Computed values

LDA predicts that Ta<sub>2</sub>Nb<sub>2</sub>AsBi<sub>3</sub> (C2, no. 5) has a theoretical energy gap of 0.00 eV.

PBEsol gives NbMoRuCo (Pmmm, no. 47) (biaxially strained by -1.2% in the (001) plane) a volume per atom of 13.9 A^3/atom.

PBEsol predicts that CdZrO3 (R3c) has a ΔH<sub>f</sub> of -2.51 eV/atom.

PBE+D3(BJ) predicts that ordered W<sub>0.75</sub>Mo<sub>0.25</sub>S<sub>2</sub> (Imm2, no. 44) (under +1.5% shear between [100] and [010]) (remark: doubtful) has an effective mass of electrons of 0.55 mₑ.

r²SCAN predicts that PbAl<sub>2</sub>ZrO<sub>6</sub> (P4/mmm, no. 123) has a theoretical density of 7.315 g/cc, a mean NN distance of 1.986 Å, a lattice constant a of 3.695 Å, a length of lattice vector c of 7.455 Å and a mean distance between the lead site and the 12 closest atoms of 2.749 Å.

HSE06@PBE predicts that As<sub>2</sub>STe<sub>2</sub> (R3m, no. 160) (at the lattice parameters of Sb<sub>2</sub>STe<sub>2</sub>) has a theoretical energy gap of 0.84 eV.

PET-MAD-S 1.6 (machine-learned potential) predicts that HfZrGe2S8 (P422) has a second-order elastic constant C<sub>44</sub> of 42.14 GPa.

r²SCAN predicts that BaSrZr2O6 (Pmm2) has a lattice constant a of 4.176 Å, a b of 8.349 Å, a length of lattice vector c of 4.180 Å, a theoretical density of 5.737 g/cc, a mean NN distance of 2.237 Å and a minimum distance from Zr to any other atom of 2.061 Å.